| Formula | Case | Functional | Remark | Quadrupole coupling C_Q of ¹⁷O [MHz] |
|---|---|---|---|---|
| InGaZnO4 in the amorphous state | O atom (bonded to 1 In, 1 Ga and 1 Zn; 2.91 Å from the defect) at interstitial H (charge -1; as H on metal; nearest metals Zn at 1.7 Å, In at 1.9 Å, Zn at 2.6 Å, Zn at 3.4 Å and Ga at 3.4 Å) | HSE06 on r2SCAN geometries | such values missed their lab check; a learned potential made the glass; usually not the lowest form at this charge | 4.26 |